DFT results

## Heusler MnFe2Al (space group Fm-3m)
GGA-PBEsol results
remark: not the ground state
Fermi velocity averaged over the Fermi surface: 1.171 10⁵ m/s
highest spin moment of any atom: 2.159 μ_B

## AuCu3-type LaPd3, -1% biaxial strain in the (001) plane
GGA-PBEsol results
Fermi velocity averaged over the Fermi surface: 7.396 10⁵ m/s
E(ε) − E(0): 2.227 meV per atom
average in-plane stress (tensile positive): -2.015 GPa

## AlAu (space group R-3m)
GGA-PBE results
remark: doubtful
Fermi velocity averaged over the Fermi surface: 11.08 10⁵ m/s

## RuCoNi2 (space group F-43m)
GGA-PBE results
Fermi velocity averaged over the Fermi surface: 1.789 10⁵ m/s
highest spin moment of any atom: 1.981 μ_B

## Au2NiAg (space group F-43m)
GGA-PBEsol results
Fermi velocity averaged over the Fermi surface: 5.391 10⁵ m/s

## ZrN (space group P63/mmc)
GGA-PBE results
remark: doubtful
Fermi velocity averaged over the Fermi surface: 4.561 10⁵ m/s

## Cd (space group P6/mmm)
GGA-PBEsol results
remark: doubtful
Fermi velocity averaged over the Fermi surface: 13.19 10⁵ m/s

## hcp Zn (space group P63/mmc), at 5 GPa
r²SCAN results
remark: doubtful
Fermi velocity averaged over the Fermi surface: 15.17 10⁵ m/s

## L11 NiCu
GGA-PBE results
Fermi velocity averaged over the Fermi surface: 3.491 10⁵ m/s

## MoSiC2 (space group P3m1)
LDA results
Fermi velocity averaged over the Fermi surface: 3.650 10⁵ m/s

## TaNbC (space group P3m1)
r²SCAN results
remark: doubtful
Fermi velocity averaged over the Fermi surface: 3.566 10⁵ m/s

## Eu2STe (space group P4/mmm), +2% uniaxial strain along [001]
GGA-PBE results
Fermi velocity averaged over the Fermi surface: 1.264 10⁵ m/s
highest spin moment of any atom: 6.608 μ_B
E(ε) − E(0): 3.153 meV per atom
uniaxial stress (tension positive): 1.862 GPa

## SiGe (space group P63/mmc)
GGA-PBE results
Fermi velocity averaged over the Fermi surface: 11.75 10⁵ m/s
ΔE relative to Imm2: 328.1 meV per atom

## AuCu3-type YTl3 (space group Pm-3m)
SCAN results
Fermi velocity averaged over the Fermi surface: 6.949 10⁵ m/s

## EuSnN2 (space group P3m1)
SCAN results
Fermi velocity averaged over the Fermi surface: 0.933 10⁵ m/s
highest spin moment of any atom: 6.403 μ_B

## AuIn (space group P4/mmm)
PBE+D3 results
remark: doubtful
Fermi velocity averaged over the Fermi surface: 9.580 10⁵ m/s

## InBPSb (space group Pmm2)
GGA-PBE results
remark: doubtful
Fermi velocity averaged over the Fermi surface: 6.403 10⁵ m/s

## CaAg (space group Cmcm)
r²SCAN results
remark: doubtful
Fermi velocity averaged over the Fermi surface: 5.526 10⁵ m/s

## GaAlNAs (space group R3m)
GGA-PBE results
remark: doubtful
Fermi velocity averaged over the Fermi surface: 5.767 10⁵ m/s

## L12 ScIr3 (space group Pm-3m)
LDA results
remark: doubtful
Fermi velocity averaged over the Fermi surface: 4.324 10⁵ m/s

## L1₁-ordered PtCu, +1% biaxial strain in the (0001) plane
GGA-PBE results
Fermi velocity averaged over the Fermi surface: 6.939 10⁵ m/s
E(ε) − E(0): 2.935 meV per atom
average in-plane stress (tensile positive): 3.450 GPa

## MnFeNi (space group I4mm), +1.5% biaxial strain in the (001) plane
GGA-PBEsol results
Fermi velocity averaged over the Fermi surface: 2.474 10⁵ m/s
average in-plane stress (tensile positive): 5.339 GPa

## L12 TiPt3 (space group Pm-3m), -0.5% biaxial strain in the (110) plane
WC results
Fermi velocity averaged over the Fermi surface: 2.788 10⁵ m/s

## L12 Ag3Au (space group Pm-3m), on the lattice of Ag3In
WC results
remark: doubtful
Fermi velocity averaged over the Fermi surface: 10.69 10⁵ m/s

## GaAlNBi (space group Pmm2)
rSCAN results
Fermi velocity averaged over the Fermi surface: 7.751 10⁵ m/s

## TlGaSb2 (space group P4/mmm)
r2SCAN+rVV10 results
remark: doubtful
Fermi velocity averaged over the Fermi surface: 9.259 10⁵ m/s

## Hg2PF (space group R3m), at 6 GPa
GGA-PBE results
remark: doubtful
Fermi velocity averaged over the Fermi surface: 4.779 10⁵ m/s

## ZrCrN2 (space group P-6m2)
AM05 results
remark: doubtful
Fermi velocity averaged over the Fermi surface: 2.578 10⁵ m/s

## AuBi3 (space group P4/mmm)
rSCAN results
remark: doubtful
Fermi velocity averaged over the Fermi surface: 11.49 10⁵ m/s

## WMoN2 (space group Pmm2)
r²SCAN results
Fermi velocity averaged over the Fermi surface: 5.447 10⁵ m/s

## Heusler Co2FeGe
WC results
Fermi velocity averaged over the Fermi surface: 2.587 10⁵ m/s
highest spin moment of any atom: 2.763 μ_B

## HfZrN2 (space group P-6m2), +1% uniaxial strain along [1-100]
WC results
remark: doubtful
Fermi velocity averaged over the Fermi surface: 4.667 10⁵ m/s